Computed values

When strontium thiogallate (SrGa₂S₄) (space group Fddd, orthorhombic) (for T = 300 K) is calculated with r2SCAN meta-GGA, the lattice thermal conductivity within one 100 nm grain (a) is 2.2 W/(m K), the lattice thermal conductivity within one 100 nm grain (b) is 2.0 W/(m K) and the lattice thermal conductivity within one 100 nm grain (c) is 1.1 W/(m K).